- CdScPdNi in F4̄3m: OFR2 density of states within about 0.4 eV of the Fermi level 0.614 states/eV per atom
- TaSn₂Pt₂Se₁₀ in P3̄m1, +1.6% uniaxial strain along [1-100]: r²SCAN+rVV10 density of states within about 0.4 eV of the Fermi level 0.207 states/eV per atom
- Nb4MoSi3C8 in P3m1, +1.6% biaxial strain in the (0001) plane: r²SCAN (remark: doubtful: the average over energy may be far from the value at the Fermi level itself, and can even change the other way) density of states within about 0.4 eV of the Fermi level 0.440 states/eV per atom
- V₃Cr₄ in R3̄, at 2.5 GPa: BEEF-vdW density of states within about 0.4 eV of the Fermi level 0.922 states/eV per atom
- Sn₃WSe₈ in R3̄m: rMS-RPBEl (remark: doubtful: the average over energy may be far from the value at the Fermi level itself, and can even change the other way) density of states within about 0.4 eV of the Fermi level 0.454 states/eV per atom
- Ge₅Si₁₀C in P3m1, +2% biaxial strain in the (0001) plane, other dimensions held: HSE06 density of states within about 0.4 eV of the Fermi level 0.029 states/eV per atom
- Fe₃PdPtNi₇ in Pmmm: GGA-PBEsol density of states within about 0.4 eV of the Fermi level 0.922 states/eV per atom, spin polarisation near the Fermi level -59.40 %, shear modulus (Hill average) 103.6 GPa, Young's modulus (Hill average) 269.1 GPa, largest spin moment on one atom 3.001 μB, Poisson's ratio (Hill average) 0.299
- Fe5Co6Ga in Cmmm: GGA-PBEsol density of states within about 0.4 eV of the Fermi level 0.767 states/eV per atom, spin polarisation near the Fermi level -57.56 %, largest spin moment on one atom 2.778 μB
- Ta₃W₁₃ in Amm2, +1% uniaxial strain along [010]: GGA-PBEsol density of states within about 0.4 eV of the Fermi level 0.408 states/eV per atom, energy relative to the unstrained cell 1.623 meV/atom, uniaxial stress, positive in tension 3.362 GPa
- Pd₉Ni₂Au in P4/mmm, at 9 GPa: GGA-PBEsol density of states within about 0.4 eV of the Fermi level 1.452 states/eV per atom, spin polarisation near the Fermi level -30.38 %, largest spin moment on one atom 0.794 μB, magnetocrystalline anisotropy (positive for an easy axis) 0.001 meV/atom, magnetocrystalline anisotropy per volume (positive for an easy axis) 0.016 MJ/m³, orbital moment of the most magnetic element 0.097 μB
- Sn₂BiTeSe₃ in C2: v2-sregTM density of states within about 0.4 eV of the Fermi level 0.280 states/eV per atom
- Ti₉Al₃C₂N in P3̄m1, -2.4% biaxial strain in the (10-10) plane: r²SCAN density of states within about 0.4 eV of the Fermi level 0.705 states/eV per atom, energy relative to the unstrained cell 15.77 meV/atom, mean in-plane stress, positive in tension -7.500 GPa
- Hf₁₁Ru in Immm, -3.6% biaxial strain in the (010) plane: r²SCAN density of states within about 0.4 eV of the Fermi level 0.999 states/eV per atom, mean in-plane stress, positive in tension -3.800 GPa
- NbSi₇C₃Ge₅ in R3m: GGA-PBEsol density of states within about 0.4 eV of the Fermi level 0.275 states/eV per atom
- InCuSe in R3̄m: GGA-PBEsol (remark: doubtful: the k-mesh, or the interpolation on it, may be too coarse) density of states within about 0.4 eV of the Fermi level 0.344 states/eV per atom
- Hf2TaMoS8 in P3m1: rSCAN density of states within about 0.4 eV of the Fermi level 0.332 states/eV per atom